formula & case & theory & remark & ⁶⁹Ga isotropic hyperfine coupling [MHz] & anisotropic part (A∥ − a_iso)/2 of the ⁶⁹Ga hyperfine interaction [MHz] \\
\hline
wurtzite GaN & manganese–vacancy complex (MnGa–VGa), charge 0, spin 5/2, about Cs symmetry, nucleus: Ga with 4 N at 1.95 Å, 3.19 Å from the atom with the most spin, mean of 2 alike & HSE06 hybrid DFT & may be spin-contaminated; the isotropic part lacks core polarization & 8.78 & 0.61 \\